DFT results

Formula  System  Theory  d_av(Pt–O_carboxyl) [angstrom]  Number of hydrogen bonds donated to outer-sphere water molecules  Hydrogen-bond number N_HB (donor: outer waters, acceptor: solute)
aqueous [Pt(C2O4)2]²⁻  square planar, singlet, ligand bound by 4 carboxyl O; ligand, in any protonation state: oxalate  B3LYP-D4/C-PCM with 12 explicit outer waters  2.027  0.00  9